Simulation summary

Compound & System & Functional & Remark & Result \\
\hline
Si(SiH$_{3}$)$_{3}$-F + H2O (aqueous Si-F cleavage assisted by NH$_{3}$, cluster model of halogen-etched Si) & 3 extra explicit H2O, [etchant] = 1 M, associative pathway & r2SCAN-D4/SMD//B3LYP-D4 & this method missed its lab check; the change with temperature is unreliable & log10 of the per-bond transition state theory rate in s⁻¹ at 80 °C in 1 M etchant 6.9 \\
clean W(100) & one impact of a neutral 15 eV He atom, incident along the normal, on a line that passes 0.70 Å from W at the top and 1.64 Å from W 1.5 Å below the top, slab at 0 K & r2SCAN molecular dynamics & one trajectory, not a mean & E$_{kin}$ of the remaining atoms at the final time step (110 fs) 0.22 eV; ΔPE at the last time step (110 fs) 0.38 eV; energy lost to the surrounding solid (modeled as damping) by the end of the simulation at 110 fs 0.03 eV \\
elementary step MoO(NH$_{3}$)Cl$_{3}$* → MoO(HCl)(NH$_{2}$)Cl$_{2}$* on β-Mo$_{2}$N(001) with Mo/N termination & - & harmonic transition-state theory on optB88-vdW//rev-vdW-DF2 & the same calculation in rev-vdW-DF2 missed its lab check on barriers & log10 k$_{fwd}$ (s⁻¹) at 200 °C -1.0; log10 k$_{fwd}$ (s⁻¹) at 300 °C 1.3; log10 k$_{fwd}$ (s⁻¹) at 400 °C 2.9; log10(k$_{rev}$/s⁻¹) at 300 °C 9.5 \\
amorphous HfO$_{2}$ with 6.7 OH groups/nm² & surface Hf atom (bonded to 5 O, and to F of the adsorbate; 1.3 Å below the adsorbate-free surface's top heavy atom) beside reacted F2 (split into 2 × F (on Hf)), at a coverage of 0.84/nm² & PBEsol ΔSCF on r2SCAN+rVV10 geometries & its lab check passed, but had no case like this; one small patch, and a learned potential made the glass; other products may be lower; less sure for a transition metal in a compound & ΔBE(Hf 4f7/2) vs. the substrate peak 0.81 eV \\